Calculated properties

Compound & Space group & Theory & Remark & E$_{f}$ [eV/atom] \\
\hline
CPbSiSn & No. 156 & DFT (LDA) & doubtful: it includes the strain energy of another functional's geometry & 0.49 \\
L12 FeNi$_{3}$ & No. 221 & DFT (PBEsol) & - & -0.08 \\
AlCOTl & No. 186 & DFT (PBE) & - & -0.15 \\
HfZrTiO6 & P3m1 & DFT (PBEsol) & - & -3.34 \\
AuNaSe & No. 129 & rev-vdW-DF2 & - & -0.29 \\
2D layered Cs$_{3}$I$_{9}$Sb$_{2}$ & - & PET-OMat-S (machine-learned potential) & - & -1.04 \\
CdMnS$_{2}$ & No. 122 & DFT (PBE) & - & -0.65 \\
CuRuTi$_{2}$ & No. 99 & AM05 & - & -0.19 \\